Within DFT (r2SCAN), MnNi₂Pt₈ in C2/m is found to have a cell volume per atom of 14 Å³ per atom.
Within DFT (r2SCAN), Sr₅CaAg₂ in Immm is found to have an absorption cross section per unit volume of a small sphere in water from 400 to 700 nm of 67 μm²/μm³ and an absorption cross section per unit volume of a small sphere in water from 700 to 1350 nm of 6.6 μm²/μm³.
BFN (Ba₂FeNbO₆) in P6₃/mmc was studied in r²SCAN+U, where its ab-plane hole mass equals 6.6 m₀ and its c-axis hole mass m_h,c equals 35 m₀.
BiSnS₂Cl in C2/m was studied in r²SCAN+rVV10, where its cell volume per atom equals 27 Å³ per atom.
K2MoH7 in C2/c was studied in DFT (r2SCAN), where its cell volume per atom equals 11 Å³ per atom.
Within DFT (r2SCAN), Ba₂CaPtO₆ in Fm3̄m is found to have a wavelength at the reflectance minimum of 500 nm and a reflectance at the dip of 3 %.
The 155Gd Mössbauer spectrum of Gd(NO3)3·6H2O in P-1 was studied in r²SCAN+rVV10, where its Gd Mössbauer isomer shift with respect to a source in SmPd₃ equals 0.59 mm/s, its Mössbauer quadrupole coupling of gadolinium equals -3.73 mm/s, its EFG V_zz (Gd) equals -8.48 ×10²¹ V/m² and its asymmetry parameter η of the Gd EFG tensor equals 0.81.
Within DFT (r2SCAN), YTaIr in Imma is found to have a Ta–Ir nearest-neighbor distance of 2.72 Å and an Y–Ir nearest-neighbor distance of 3.07 Å.